{"compound": "beta-Ga₂O₃", "system": "Zn at the Ga position (Zn_Ga), Ga tetrahedral site, q = -1, defect density 1e20 cm⁻³, without phonon–carrier scattering, orientation-averaged", "method": "PBEsol (partly with r2SCAN force constants) + T-matrix and Boltzmann transport", "remark": "the same calculation in r2SCAN missed its lab check on dopants that give free carriers; the defect's scattering is probably a little low", "lattice thermal conductivity at 300 K (free paths limited by boundaries to 20 nm) [W/(m K)]": 5.55, "lattice thermal conductivity at 300 K (free paths limited by boundaries to 100 nm) [W/(m K)]": 8.96, "lattice thermal conductivity at 300 K (free paths limited by boundaries to 1000 nm) [W/(m K)]": 13.4}
{"compound": "the reaction CH2C(C)O* → CH2CO* + C* on Rh(111)", "method": "r2SCAN+rVV10//rev-vdW-DF2", "remark": "not checked against measurements; the slab's lower magnetic state isn't used", "reaction energy (each species adsorbed separately) [eV]": -0.39}
{"compound": "product complex of the gas-phase ligand exchange ZnCl2 + Zn(C2H5)2 → Zn(C2H5)Cl + Zn(C2H5)Cl", "system": "2S+1 = 1", "method": "ωB97M-V//ωB97X-D3(BJ)", "remark": "not checked against measurements", "enthalpy at 298 K relative to the separated reactants [kJ/mol]": -116.2}
{"compound": "PO(a) → O(a) + P(a) dissociation step on the Co(0001) facet", "method": "harmonic transition-state theory on optB88-vdW//rev-vdW-DF2", "remark": "the same calculation in rev-vdW-DF2 missed its lab check on barriers", "log10 of the forward rate constant in s⁻¹ (200 °C)": 6.5, "log10 of the forward rate constant in s⁻¹ (300 °C)": 7.5, "log10 of the forward rate constant in s⁻¹ (400 °C)": 8.3, "log10 of the backward rate constant in s⁻¹ (300 °C, per site at unit coverages)": 5.0}
{"compound": "H-terminated Si(111) (one H per surface Si atom)", "system": "reaction Si-H* + Si2Cl6 → Si-Si(SiCl3)Cl2* + HCl (ligand exchange on a hydrogen-ended surface; SiCl3 = trichlorosilyl), simulation cell of area 1.15 nm²", "method": "HSE06-D3(BJ)//r2SCAN+rVV10", "remark": "its k-points omit Γ, so the gap may be too wide", "theoretical gap of the thin slab with its surface states (before the step) [eV]": 1.85, "highest occupied level of the slab (before the step, relative to vacuum) [eV]": -5.28, "lowest unoccupied level of the slab (before the step, relative to vacuum) [eV]": -3.43, "theoretical gap of the thin slab with its surface states (at the transition state) [eV]": 1.83, "theoretical gap of the thin slab with its surface states (after the step, with any gaseous product gone) [eV]": 1.85, "highest occupied level of the slab (after the step, with any gaseous product gone, relative to vacuum) [eV]": -5.74}
{"compound": "Fe2P-type Pd₂Ge", "system": "DFT-r2SCAN optimised crystal structure", "method": "r2SCAN + Boltzmann transport with a constant mean free path", "remark": "this method missed its lab check; the mean Hall coefficient's sign depends on the scattering that is assumed; the bands' parts of the mean Hall coefficient nearly cancel, so unequal scattering could change even its sign", "ordinary weak-field Hall coefficient at 295 K (negative if electron-like) (field along a) [×10⁻¹⁰ m³/C]": 4.84, "ordinary weak-field Hall coefficient at 295 K (negative if electron-like) (field along c) [×10⁻¹⁰ m³/C]": -2.85, "ordinary weak-field Hall coefficient at 295 K (negative if electron-like) (averaged over directions) [×10⁻¹⁰ m³/C]": 2.27}
{"compound": "the transition state of the gas-phase ligand exchange Rh(CH2CHCH2)3 + Al(CH3)2Cl → Rh(CH2CHCH2)2Cl + Al(CH2CHCH2)(CH3)2", "system": "singlet path, step 1 of 2", "method": "ωB97X-D3(BJ)", "magnitude of the imaginary frequency [cm-1]": 103, "total Hirshfeld charge on the first reactant's atoms [e]": 0.38}
{"compound": "amorphous In-Ga-Zn oxide (In:Ga:Zn = 5:1:6)", "system": "O atom (bonded to 2 In and 2 Zn; 2.93 Å from the defect) at an O vacancy holding one H (charge +1; as H on metal; the missing O was bonded to 1 In and 3 Zn; nearest metals Zn at 1.8 Å, In at 2.1 Å, Zn at 2.4 Å, Zn at 2.4 Å and In at 3.6 Å)", "method": "LAK on r2SCAN geometries", "remark": "such values missed their lab check; a learned potential made the glass", "quadrupole coupling C_Q of ¹⁷O [MHz]": 1.25}